Q: What does PBEsol on HSE06 geometries give for a Pd substitutional on Si (Pd_Si) in 4H-SiC (4H polytype, charge -2, spin 1, on the hexagonal site of Si, about C3v symmetry, nucleus: C with 3 Si at 1.80 Å and 1 Pd at 2.14 Å, 2.14 Å from the atom with the most spin) (remark: the ground state is unsure)?
A: The ¹³C isotropic hyperfine parameter a_iso is -2.91 MHz, the dipolar ¹³C hyperfine coupling constant T (A∥ = a_iso + 2T) is -0.33 MHz and the local spin population from Voronoi analysis is 0.036 electrons.